DFT results

Q: What does transition-state theory on rev-vdW-DF2//r²SCAN+rVV10 give for the reaction O-H* + SiMe3(NEt2) → O-SiMe3* + HNEt2 (SiMe3(NEt2) = (diethylamino)trimethylsilane) on amorphous HfO2 with 6.7 OH per nm² (1.19 nm² cell, gas at 10 Pa) (remark: this method missed its lab check on sticking probabilities; one patch of a glass that a learned potential made; the saddle covers only part of the step)?
A: The log10 of the net turnover frequency in s⁻¹ at 150 °C, neglecting competing reactions is -4.3, the log10 of the net turnover frequency in s⁻¹ at 250 °C, neglecting competing reactions is -4.3, the log10 of the net turnover frequency in s⁻¹ at 350 °C, neglecting competing reactions is -4.2 and the log10 of the net turnover frequency in s⁻¹ at 450 °C, neglecting competing reactions is -4.2.

Q: What does vdW-DF2 give for SiMe3F adsorbed on bare NiSi(010), in the setting Pnma, whose b is the shortest axis (coverage 0.89 per nm², reacted: split into SiC3H9 (on Si) and F (on Si), 1 Si-F bond opened) (remark: not checked against measurements; the thin slab distorts; the surface is metastable, as it has a lower form; other products may be lower)?
A: The reactive adsorption energy from the gas (negative if exothermic) is -0.88 eV.

Task: estimate the rev-vdW-DF2 result for the reaction Ti(CH3)Cl3(g) + 21/4 SiH3Cl(g) → TiSi2(s) + SiCl3CH3(g) + 3/4 SiHCl3(g) + 3/2 SiCl2(g) + 15/2 H2(g) (remark: this method missed its lab check, putting depositions too far uphill).
Answer: ΔE_rxn (electronic) 0.33 eV, Gibbs reaction energy at 200 °C, all gases at 1 bar each -2.01 eV, Gibbs reaction energy at 300 °C, all gases at 1 bar each -2.44 eV and Gibbs reaction energy at 400 °C, all gases at 1 bar each -2.88 eV

Q: What does r²SCAN+rVV10 give for ZrO2 in the polar orthorhombic Pca2_1 structure with Y replacing 6.25% of the cations and O vacancies on 1.56% (compensating) and 3.12% (uncompensated) of the O sites (stress-free, one Zr30Y2O61 SQS, most favourable unconstrained ferroelectric reversal path identified in a cell of 32 f.u.) (remark: the saddle is unconfirmed)?
A: The transition-state cell volume normalized per cation site is 34.11 Å³ and the calculated Eg (at the transition state) is 1.15 eV.

Q: What does RPBE on rescaled r²SCAN geometries give for TiSi (space group Pnma) (remark: not checked against measurements)?
A: The ballistic conductance per cross-sectional area of the bulk crystal for [001] transport at room temperature is 0.235 ×10¹⁵ S/m².

Task: estimate the HSE06 on r²SCAN geometries result for an H atom (of a hydroxyl; nearest O at 0.980 and 1.81 Å; its O has Ga at 1.87 Å (which has 4 O), Zn at 2.09 Å (5 O), Ga at 2.29 Å (5 O)) at interstitial H (charge -1; as a hydroxyl; nearest metals Ga at 2.3 Å, Ga at 2.3 Å, Zn at 2.4 Å, Zn at 2.5 Å and In at 3.2 Å) in a-InGaZnO4 cooled at a rate of 270 × 10¹² K/s (remark: such values missed their lab check, which had only other elements; a learned potential made the glass; metals trap two of the electrons, and in HSE06 such forms are almost never as stable as charge +1; includes a lasting rearrangement of the glass).
Answer: ²H NMR quadrupolar coupling parameter C_Q 0.247 MHz and EFG asymmetry parameter η 0.07

Task: estimate the ωB97X-D3(BJ) result for the product complex for the gas-phase ligand-exchange reaction Zn(CH3)2 + AlH3 → ZnH(CH3) + AlH2(CH3) (singlet spin state).
Answer: d(Zn–C) for the bond broken by the reaction 3.86 Å, zinc-carbon bond order from Mayer analysis for the bond that the reaction breaks 0.00, d(Al–H) for the bond broken by the reaction 1.74 Å, aluminum-hydrogen bond order from Mayer analysis for the bond that the reaction breaks 0.47, Zn–H separation for the bond created by the reaction 1.75 Å and Mayer bond order for the zinc–hydrogen bond established in the course of the reaction 0.49

Q: What does DFT (r2SCAN) give for the Ru adatom on Al-terminated CsCl-type RuAl(111) (ideal cut, lowest-energy termination) (remark: this method missed its lab check on pure metals' adatoms; uses lower magnetic states in which it wasn't relaxed; this ideal face wouldn't be stable in equilibrium)?
A: The migration energy barrier is 1.15 eV and the effective diffusion barrier, formation energy plus migration barrier, stoichiometric crystal at 300 °C is 1.44 eV.

Task: estimate the G0W0 from r²SCAN + r²SCAN relaxation energies result for Mo_Ta in anosovite-type tantalum(V) nitride (Wyckoff position 8f, coordinated by 6 N at 2.09 Å on average) (remark: less sure for a partly filled d or f shell; a charge may not be stable; not converged with the cell's size; not checked against measurements).
Answer: ε(+/0) − Ev 1.64 eV

Task: estimate the ωB97M-V/SMD//B3LYP-D4 result for the aqueous cleavage of the Si-O bond of Si(OH)2F-OSiH3 (a cluster model of SiO2) by water (helped by F⁻) (3 further explicit waters, etchant at 1 mol/L, associative path) (remark: this method missed its lab check; in ωB97M-V/SMD it lies below a neighboring minimum, so is no barrier from that side; the vibrations don't confirm a saddle).
Answer: ΔG‡(TS2, H transfer) measured from the separated reactants at 25 °C 34.3 kJ/mol

Task: estimate the r²SCAN+rVV10 result for interstitial Ru in 2H-WSe2 (space group P63/mmc) (remark: the spin is unsure; a lower state may be missing).
Answer: number of unpaired electrons (q = +2) 0.0, number of unpaired electrons (q = +1) 3, number of unpaired electrons (q = -1) 1, number of unpaired electrons (q = -2) 0.0, Ru local moment for q = +1 (PAW sphere) 1.64 Bohr magnetons and Ru local moment for q = -1 (PAW sphere) 0.46 Bohr magnetons

Q: What does ωB97M-V/C-PCM//B3LYP-D4 with no outer waters give for the aqueous equilibrium [GaF4(H2O)2]⁻ + F⁻ ⇌ [GaF5]²⁻ + 2 H2O (remark: the same calculation in ωB97M-V/SMD missed its lab check)?
A: The log10 of the association constant at 25 °C is 12.4.

Task: estimate the ωB97M-V//ωB97X-D3(BJ) result for gaseous WOCl4(OMe2) (name: tetrachloro(dimethyl ether)oxotungsten).
Answer: proportion of W 5d character in the extra electron's orbital in the optimised anion structure 68 %, proportion of Cl 3p character in the extra electron's orbital in the optimised anion structure 29 % and root-mean-square orbital radius r_rms of the excess electron (relaxed anion) 1.7 Å

Task: estimate the hybrid DFT (HSE06) result for SrCdGe (space group Pnma) (r2SCAN cell and atomic positions, with c > a > b) (remark: its Fermi surface is small, so slight doping could change this greatly).
Answer: average Fermi velocity 3.80 ×10⁵ m/s

Task: estimate the hybrid DFT (HSE06) result for a vacant O site near the interface of the HfO2/SiO2 stack on the (110) face of Si (1.0 Å into the amorphous SiO2 from interface 2, the first interface of SiO2 with HfO2, at a site bonded to 2 Hf + 1 Si) (remark: one site in one model; a metastable level; includes a wider rearrangement of the stack; this method missed its lab check; includes rebonding).
Answer: total mass-weighted displacement, +2/+1 13.7 amu^½ Å

Q: What does ωB97M-V//ωB97X-D3(BJ) give for Cl atom loss from gaseous FeOCl2 to form FeOCl (remark: not checked against measurements; the double hybrid and the other functionals disagree; a ground state's spin is unsure)?
A: The D_0 is 2.19 eV.